Calculations on the (1 0 -1) surface plane of monoclinic BaS2 [#15] with r2SCAN+rVV10 yield an ionization potential of 5.01 eV.
With derived from AMSET without the carriers' screening of phonons (r2SCAN's bands fitted to HSE06's, with spin-orbit coupling), and from the phonons' Boltzmann equation (r2SCAN+rVV10), we obtain for InP a peak figure of merit with holes at 600 K for the lattice scaled from 300 K of 0.082.
Calculations on monoclinic Nd5ThSb6 [#12] with r2SCAN+rVV10 (remark: 4f levels left out) yield a calculated band gap of 0.00 eV.
With r2SCAN+rVV10, we obtain for the (101) surface of PbHfS3 [Pnma] a surface energy of 0.42 J/m².
With r2SCAN+rVV10, we obtain for monoclinic Cs3AlO3 [#14] a lattice thermal conductivity along a at 300 K by the Boltzmann equation in r2SCAN of 0.65 W/(m K), a lattice thermal conductivity along b at 300 K by the Boltzmann equation in r2SCAN of 0.51 W/(m K), a lattice thermal conductivity along c at 300 K by the Boltzmann equation in r2SCAN of 0.66 W/(m K), a free path beyond which half of the heat is carried at 300 K by the Boltzmann equation in r2SCAN of 5.4 nm, a mean lattice thermal conductivity with one isotope of each element at 300 K by the Boltzmann equation in r2SCAN of 0.59 W/(m K) and a share of the heat-carrying phonons' scattering that is by four-phonon collisions at 300 K by the Boltzmann equation in r2SCAN of 17.4 %.
Calculations on monoclinic ScV2O6 [#4] with r2SCAN+U yield a formation energy of -2.78 eV per atom.
With r2SCANh, we obtain for Cu2MgSiSe2S2 [C2] a net magnetic moment of 0.00 μB per atom.
Calculations on rankinite (Ca3Si2O7) with HSE06 yield a calculated least direct gap of 6.17 eV.
Calculations on HgCd4Te5 [R3m] with Boltzmann equation in r2SCAN+rVV10 yield a share of the lattice thermal conductivity that is tunnelling between modes at 300 K by the Boltzmann equation in r2SCAN of 7.26 %, a ratio of the best direction's lattice thermal conductivity to the worst's at 300 K by the Boltzmann equation in r2SCAN of 1.51, a lattice thermal conductivity in its worst direction at 300 K by the Boltzmann equation in r2SCAN of 1.06 W/(m K), a mean width of the phonons, as a share of their frequency, at 300 K by the Boltzmann equation in r2SCAN of 4.07 % and a mean lattice thermal conductivity at 300 K by the Boltzmann equation in r2SCAN of 1.42 W/(m K).
With r2SCAN+rVV10, we obtain for the (1 0 2) surface plane of tetragonal Mg3HgTe4 [#121] an ionization potential of 5.84 eV.
With r2SCAN+U, we obtain for triclinic Li2Mn3(BO3)3 [#2] a volume of 10.5 Å³ per atom.
Calculations on tetragonal Zn3Mn9O16 [#115] with HSE06, on the structure from r2SCAN+rVV10 yield an electronic permittivity of 4.59.